First-principles data

crystal & space group & functional & absorption cross section per unit volume of a small sphere in water from 400 to 700 nm [μm²/μm³] & absorption cross section per unit volume of a small sphere in water from 700 to 1350 nm [μm²/μm³] \\
\hline
Mg$_{5}$Sn$_{2}$Si$_{2}$ & Cmce, orthorhombic & r²SCAN & 9.7 & 3.6 \\
BaPt$_{2}$Sn$_{2}$ & P2$_{1}$/m, monoclinic & r²SCAN & 28 & 4.8 \\
BaZr$_{4}$Se$_{8}$ & R$\bar{3}$m, rhombohedral & r2SCAN+rVV10 & 14 & 9.0 \\
Au$_{6}$Sn$_{2}$Sb & C2/m, monoclinic & r²SCAN & 12 & 2.7 \\